First-principles data

HSE06 hybrid DFT gives O_i near the amorphous SiO2/amorphous InGaZnO4 interface, model 2 (1.9 Å into the amorphous SiO2 from interface 2, bonded to 1 O at charge +1, bonded to 1 In + 1 Si at charge -2, Fermi level at the VBM of amorphous InGaZnO4, against O2 molecules) (remark: one site in one model; not checked against measurements) an E^f (q = +1) of 0.03 eV and an E^f (q = 0) of 1.43 eV.
RPBE//rev-vdW-DF2 gives I-precovered Rh(111) (2.5 I per nm²) with adsorbed Rh(CO)2 (1.57 nm² cell) (remark: the same calculation in rev-vdW-DF2 missed its lab check on clean surfaces; a ligand is bound by another atom than usual) a formation energy referenced to solid Rh and gas-phase CH4, H2O and H2 of 3.50 eV.
HSE06 hybrid DFT gives a V_Si defect in the near-interface region of SiO2-on-Si0.75Ge0.25(110) with Si0.75Ge0.25 pseudomorphically strained to Si (8.7 Å into the Si0.75Ge0.25 from interface 1, at a site bonded to 4 Si, Fermi level at the VBM of Si0.75Ge0.25, against Si) (remark: one site in one model; a nearby site is lower; a lower state of another sort isn't counted; not checked against measurements) an E^f (q = +2) of 4.56 eV, an E^f (q = 0) of 3.96 eV, an E^f (q = -1) of 4.48 eV and an E^f (q = -2) of 5.06 eV.
r2SCAN meta-GGA predicts that near-interface Ga_Al in an a-Al2O3/a-InGa3Zn2O8 stack (2.0 Å into the amorphous Al2O3 from interface 2, at a site bonded to 4 O, Fermi level at the VBM of amorphous InGa3Zn2O8, against α-Ga and fcc Al) (remark: one site in one model; not checked against measurements) has an E^f (q = +1) of 2.85 eV and an E^f (q = 0) of 2.98 eV.
r2SCAN+rVV10//rev-vdW-DF2 gives COOH adsorbed on CO-precovered Ir(211) with 9.1 CO per nm² (1.09 nm² cell) (remark: the same calculation in rev-vdW-DF2 missed its lab check on clean surfaces) a formation energy taking H2O(g), CH4(g) and H2(g) as reference states of 1.42 eV and a change in E_ads with respect to the pristine surface (positive = less strongly bound) of 0.76 eV.
RPBE//rev-vdW-DF2 gives NiCl on the Ni-terminated (100) surface of δ-Ni2Si (axes b < a < c) bearing 15.3 Si atoms per nm² (1.05 nm² cell) (remark: the same calculation in rev-vdW-DF2 missed its lab check on clean surfaces; a bond is so stretched that an adsorbate may be little more than its pieces) a reaction energy of formation from solid nickel, gaseous HCl and gaseous H2 of -1.08 eV and a change in E_ads with respect to the pristine surface (positive = less strongly bound) of -0.06 eV.
r2SCAN meta-GGA predicts that an interface-adjacent H interstitial in the Al2SiO5/GaN(0001) heterostructure (2.8 Å into the amorphous Al2SiO5 from interface 2, the N face, (000-1), of GaN against Al2SiO5, bonded to 1 O at charge +1, bonded to 1 Al at charge -1, Fermi level at the VBM of GaN, against H2 molecules) (remark: one site in one model; not checked against measurements) has an E^f (q = 0) of 2.26 eV.
r2SCAN+rVV10//rev-vdW-DF2 gives atomic Al adsorbed on Al-terminated θ-CuAl2(001) precovered with 8.2 F per nm² (1.83 nm² cell) (remark: the same calculation in rev-vdW-DF2 missed its lab check on clean surfaces; the surface itself rearranges; may include a further rebuilding of the surface) an E_form relative to bulk Al of 0.51 eV.
RPBE//rev-vdW-DF2 gives atomic N adsorbed on Al-terminated D023-ZrAl3(110) (remark: the same calculation in rev-vdW-DF2 missed its lab check) an E_form using NH3 gas and H2 gas as references of -0.11 eV.
rev-vdW-DF2 gives AlHCl on the (001) face of Al/Cu-terminated η2-CuAl in the b < c < a setting (remark: this method missed its lab check) an energy of formation from Al(s) and HCl(g) of -1.91 eV.
r2SCAN meta-GGA gives O interstitial near the amorphous Al2O3/amorphous In3GaZn2O8 interface (2.3 Å into the amorphous Al2O3 from interface 1, bonded to 2 O at charge +2, bonded to 1 Al + 1 In + 1 Zn at charge -2, Fermi level at the VBM of amorphous In3GaZn2O8, against O2 molecules) (remark: one site in one model; its depth differs with its charge; not checked against measurements) an E^f (q = +1) of 1.20 eV, an E^f (q = -1) of 2.15 eV and an E^f (q = -2) of 3.16 eV.
rev-vdW-DF2 gives the CHCHCCH/Pt(111) adsorption system (remark: this method missed its lab check) an E_form using CH4 gas and H2 gas as references of 4.26 eV.